Simulation summary

monoclinic VSe$_3$ (space group P2$_1$/m, No. 11)
functional: r2SCAN+rVV10
logarithmic volume derivative of the magnetic moment: 0.52
bulk modulus: 26.2 GPa

Gd3Zn11 (space group Immm)
functional: r2SCAN meta-GGA
logarithmic volume derivative of the magnetic moment: 0.05
bulk modulus: 81.6 GPa

cubic ScZrFe$_4$ (space group F-43m, No. 216)
functional: r2SCAN meta-GGA
logarithmic volume derivative of the magnetic moment: 1.02
bulk modulus: 133 GPa

TiFePd4 (space group Cmmm)
functional: r2SCAN meta-GGA
logarithmic volume derivative of the magnetic moment: 0.39
bulk modulus: 172 GPa

La2YSi2 (space group P4/mbm)
functional: r2SCAN meta-GGA
logarithmic volume derivative of the magnetic moment: 1.45
bulk modulus: 67.3 GPa

La2MnIr3P4 (space group P-4m2)
functional: r2SCAN meta-GGA
logarithmic volume derivative of the magnetic moment: 0.76
bulk modulus: 153 GPa

Fe2Co3 (space group R-3m)
functional: r2SCAN meta-GGA
logarithmic volume derivative of the magnetic moment: 0.40
bulk modulus: 199 GPa

tetragonal Ca$_2$LaAg (space group P4mm, No. 99)
functional: r2SCAN meta-GGA
logarithmic volume derivative of the magnetic moment: 0.48
bulk modulus: 25.8 GPa

tetragonal ordered Sc$_3$In$_{0.5}$Al$_{0.5}$ (space group P4/mmm, No. 123)
functional: r2SCAN meta-GGA
logarithmic volume derivative of the magnetic moment: 0.37
bulk modulus: 65.6 GPa

tetragonal Fe$_2$Rh (space group I4/mmm, No. 139)
functional: r2SCAN meta-GGA
logarithmic volume derivative of the magnetic moment: 0.37
bulk modulus: 202 GPa

cubic Mn$_2$VAl (space group Fm-3m, No. 225)
functional: r2SCAN meta-GGA
logarithmic volume derivative of the magnetic moment: 1.00
bulk modulus: 106 GPa

trigonal FeCo$_3$Ni$_8$ (space group P-31m, No. 162)
functional: r2SCAN meta-GGA
logarithmic volume derivative of the magnetic moment: 0.51
bulk modulus: 218 GPa